Formula, Space group, Case, Theory, Remark, Result, experiment
CuPN2, I-42d, "Se substituting for N, 1 in 20", r²SCAN, doubtful: the cell isn't fully relaxed, substitution energy 4.22 eV, -
In2Al2PAs3, Cmm2, -, HSE06, -, lattice constant a 8.224 Å; unit cell dimension b 8.248 Å; unit cell dimension c 5.840 Å; density 4.522 g/cm3; average nearest-neighbor distance 2.469 Å; mean nearest-neighbour (NN) distance of arsenic for a coordination number of 4 2.541 Å, -
Ti2IrRh, Cmcm, -, PBEsol, -, volume per atom 14.9 Å³ per atom, -
Sr2PbO4-type Cd2SnO4, -, "(110) surface, 9.7 Å film", LDA, -, VBM depth below vacuum 5.50 eV, -
ordered MoS1.5Se0.5, "Pmc21, #26", "two-dimensional (2D) nanosheet, 2 layers", LDA, -, theoretical min. direct gap 1.350 eV, -
BiI2Br, "P1, #1", -, HSE06+D3(BJ), -, volume per atom 38.3 Å³ per atom, -
Sr3InO, "Pm-3m, #221", "neutral strontium monovacancy, 40-atom cell, from the pure elements", r²SCAN, doubtful, formation energy E_f 1.88 eV, -
Y3CoTe, "P21/m, #11", "(010) surface, 3.9 Å film", vdW-DF-cx, -, average DOS within approximately ±0.2 eV of the Fermi level 0.996 states/eV per atom, -
Rb2N3I, "P4/mbm, #127", "substitutional selenium impurity at the nitrogen site (5-fold site), 1 in 12", HSE06, -, lattice constant a 6.489 Å; unit cell dimension c 8.271 Å; mean dopant–nearest-neighbour distance 1.771 Å; atomic volume change ΔΩ/Ω0 5.950 %, -
MgPdF6, "R-3, #148", "(10-10) surface, 4.3 Å film", HISS, -, theoretical min. direct gap 1.853 eV, -
W2Cu5Pt7Ni2, "I-42m, #121", -, PBEsol, -, volume per atom 13.5 Å³ per atom, -
Ti2Mo3Si4, "P21/c, #14", "(100) surface, 12.3 Å film", r²SCAN, -, surface energy 1.94 J m⁻², -
MgZn5GeO8, "Immm, #71", -, HSE06, doubtful: it includes the strain energy of another functional's geometry, ΔE_mix vs. Fm-3m Mg6GeO8 and Fm-3m Zn6GeO8 -0.713 meV/atom, -
AgSn4Sb5, "I4/mmm, #139", -, PBEsol, -, ΔEf 0.02 eV per atom, -
MoNi2Si3, R3m, "(11-20) surface, 7.5 Å film", r²SCAN, -, average nearest-neighbor distance 2.298 Å; geometric slab thickness excluding atomic radii 5.779 Å; shortest nearest-neighbor distance 2.240 Å, -
ordered HfS1.75Se0.25, "Cm, #8", "two-dimensional (2D) nanosheet, 1 layer", MACE-MPA-0+D3(BJ) (machine-learned potential), -, ΔEf -1.57 eV per atom, -
NbNi2Te2Se, "P21/m, #11", -, r²SCAN+rVV10, -, average DOS within approximately ±0.4 eV of the Fermi level 0.542 states/eV per atom, -
RbKSc2As2O, I4mm, "(100) surface, 10.8 Å film", PBEsol, -, workfunction 2.80 eV, -
Zr2VFe3, "P63/mmc, #194", -, r²SCAN, doubtful, volume per atom 15.4 Å³ per atom, -
ThCr2Si2-type ErFe2Ge2, -, "(100) surface, 3.9 Å film", PBEsol, -, surface energy 1.65 J m⁻², -
La2Pd2In, "P4/mbm, #127", -, HSE06, -, average DOS within approximately ±0.4 eV of the Fermi level 0.524 states/eV per atom, -
chalcopyrite ZnGeAs2, -, -, HSEsol, -, theoretical largest spacing between adjacent energy levels near the Fermi level 0.939 eV; theoretical energy gap between occupied and unoccupied states 0.939 eV, "band gap 1.15 eV (chalcopyrite, at Γ)"
Ba3Nb2S7, "I4/mmm, #139", "neutral sulfur monovacancy (site 1 of 3), 24-atom cell, from the pure elements", r²SCAN, -, formation energy E_f 2.82 eV, -
Ba6Mg2In, Fmmm, "(110) surface, 11.2 Å film", PET-MAD-S 1.6 (machine-learned potential), -, surface energy 0.39 J m⁻², -